With PET-OMat-S (machine-learned potential), we obtain for Sc<sub>3</sub>SnGe (Pm-3m, no. 221) a formation enthalpy of -0.41 eV atom⁻¹.
Calculations on CdTi<sub>2</sub>SiO<sub>6</sub> (P-3m1, no. 164) with PBEsol yield a formation enthalpy of -2.20 eV atom⁻¹.
With PBEsol, we obtain for HfZrTi2Se8 (Pmm2) a formation enthalpy of -1.08 eV atom⁻¹.
With PBEsol, we obtain for Ge4Si3 (R3m) (-3.6% biaxial strain in the (0001) plane, other dimensions held) an elastic strain energy of 39.94 meV atom⁻¹ and an average in-plane stress (tensile positive) of -8.776 GPa.